Computed values

PtIrLaSi2 (space group P4/nmm, #129) by PET-OMAD-S (machine-learned potential) (remark: without LO-TO splitting) -> top zone-centre optical mode 394 cm⁻¹
Pt3Fe3V2 (space group C222, #21) by PBEsol (remark: doubtful) -> average volume per atom 13.0 Å3/atom
AlCuRh2(1 1 0) slab (space group Fm-3m, #225), film thickness 6.3 Å by r2SCAN -> average DOS within approximately ±0.2 eV of the Fermi level 0.849 states/eV per atom
CuRhTi6(1 0 0) slab (space group I4/mmm, #139), film thickness 8.5 Å by r2SCAN -> average DOS within approximately ±0.2 eV of the Fermi level 1.226 states/eV per atom
Au2Nb (space group P6/mmm, #191), Cr on the Nb site (Cr_Nb), 1 out of 9 by r2SCAN+rVV10 -> average DOS within approximately ±0.4 eV of the Fermi level 0.388 states/eV per atom, spin polarization near the Fermi level 13.83 %, total spin moment per cell 3.285 Bohr magnetons, maximum spin magnetic moment on a single atom 3.761 Bohr magnetons
FeN2 (space group Pnnm), (010) surface, 4.6 Å film by PBEsol -> WF 4.57 eV
La2W2O9 (space group P-1), K substituting for W (5-fold site), 1 in 4 by PBEsol -> total spin moment per cell 5 Bohr magnetons, maximum spin magnetic moment on a single atom 0.981 Bohr magnetons
Al5Co2 (space group P63/mmc, #194), Rh on the Co site (Rh_Co) (6-fold site), 1 out of 8 by r2SCAN+rVV10 -> substitution energy -0.89 eV
Au5AgSb (space group P4/mmm), neutral Sb vacancy, 28-atom cell by PBEsol -> average DOS within approximately ±0.4 eV of the Fermi level 0.365 states/eV per atom
PdPt3 (space group P63/mmc, #194) by EAM (force field) -> single-crystal elastic constant C44 43.08 GPa, VRH Poisson's ratio 0.394, aggregate compressional wave velocity V_P 4.286 km/s, speed of sound (shear waves, polycrystal) 1.792 km/s, θ_D from elastic constants 244.3 K
La8SiBi5 (space group I-4, #82), neutral Bi vacancy defect (Vac_Bi) (site 1 of 2), 28-site supercell by r2SCAN -> average DOS within approximately ±0.4 eV of the Fermi level 0.957 states/eV per atom
Cd2Ag3CuI8 (space group C2, #5) by HSE06 -> calculated electronic band gap 2.80 eV
V3Ti(0 1 0) slab (space group Cmcm, #63), film thickness 8.6 Å by HSE06 -> calculated electronic band gap 0.00 eV
TeOF2 (space group Pca21), N substituting for O, 25% N by HSE06+D3(BJ) -> calculated gap between the highest occupied and lowest unoccupied levels 1.940 eV, total spin moment per cell 1 Bohr magnetons, maximum spin magnetic moment on a single atom 0.732 Bohr magnetons
NbTa7C8 (space group P2/m, #10), B on the C site (B_C) (site 4 of 4), 1 out of 16 by AM05 -> average DOS within approximately ±0.4 eV of the Fermi level 0.314 states/eV per atom
LaH2Cl (space group R-3m, #166), two-dimensional (2D) nanosheet, 1-layer by TASK -> electron affinity (EA) 3.16 eV
In2CuAgSe2Te2 (space group C2, #5) by r2SCAN -> lattice parameter a 8.656 angstrom, lattice parameter b 12.27 angstrom, cell parameter along the c axis 6.157 angstrom
Ca2Pd4InSb3 (space group P-4m2) by HISS -> average DOS within approximately ±0.4 eV of the Fermi level 0.391 states/eV per atom
Zr2TiHfSe2Te6 (space group P1, #1) by r2SCAN+D3(BJ) -> theoretical density 6.417 g/cm³, average nearest-neighbour interatomic distance 2.724 angstrom, lattice parameter a 7.656 angstrom, lattice parameter b 7.683 angstrom, cell parameter along the c axis 7.756 angstrom, mean separation ⟨d⟩ between hafnium and its 6 closest neighbors 2.830 angstrom
GaTe (space group R-3m) by r2SCAN+D3(BJ) -> lattice parameter a 4.084 angstrom, cell parameter along the c axis 25.30 angstrom, theoretical density 5.381 g/cm³, average nearest-neighbour interatomic distance 2.541 angstrom, mean separation ⟨d⟩ between gallium and its 4 closest neighbors 2.603 angstrom; vs expt.: GaTe (monoclinic, C2/m): density 5.44 g/cm³
W5Ta(1 0 0) slab (space group C2/m, #12), film thickness 19.0 Å by LDA -> average DOS within approximately ±0.2 eV of the Fermi level 0.568 states/eV per atom
HgAg3Nb6 (space group Amm2, #38) by r2SCAN -> speed of sound (shear waves, polycrystal) 2.401 km/s, θ_D from elastic constants 305.9 K
Ni3Pt4Fe(1 0 0) slab (space group I4/mmm, #139), film thickness 5.7 Å by PBEsol -> surface energy γ 2.51 J m⁻²
HgMgSi2P4 (space group I-4, #82) by LDA -> calculated largest energy gap near the Fermi level 1.454 eV, calculated gap between the highest occupied and lowest unoccupied levels 1.454 eV